formula  symmetry  system  method  remark  integrated p spin density inside the atomic PAW sphere [electrons]
alpha-quartz silica  P3221  N(O)–N(O), charge +1, spin 1/2, about C1 symmetry, nucleus: O with 2 Si at 1.60 to 1.62 Å, 2.74 Å from the atom with the most spin  HSE06  -  0.017
monoclinic hafnium oxide  -  B(Hf) defect, charge +1, spin 1, about C1 symmetry, nucleus: O with 3 Hf at 2.07 to 2.12 Å, 2.85 Å from the atom with the most spin  HSE06  a lower, rearranged state exists  0.038